[PBE0-D3(BJ) on r2SCAN+rVV10 geometries] Al2O3 glass, one N2 molecule (remark: not checked against measurements; a learned potential made the glass; for the intact gas, which may also react with the glass; in some cells a lower path may be missing, or the gas is partly an ion, which semilocal DFT favours, or one of the path's saddles is unconfirmed, so the barrier may be too low, or the gas only turns or shifts at the saddle): median permeation barrier over 5 cells (highest point on the lowest-barrier path through the glass, relative to the free gas) = 5.23 eV, diffusion energy barrier ΔE_diff (top of the easiest pathway through the glass, with the lowest-energy site as zero), median value for 5 cells = 4.37 eV
[r2SCAN+rVV10] densified SiO2 glass, one Cl2 molecule, at one supercell's bottleneck, ringed by 9 Si and 9 O atoms and centred 1.81 Å from the nearest atom of the empty host, with a closest Cl–O contact of 2.54 Å (remark: not checked against measurements; the glass is a bond-switching model; for the intact gas, which may also react with the glass): activation energy for permeation, from the gas phase to the top of the easiest path through the glass = 3.25 eV, diffusion energy barrier ΔE_diff (top of the easiest pathway through the glass, with the lowest-energy site as zero) = 3.02 eV, ZPE-corrected minus uncorrected permeation barrier = 0.05 eV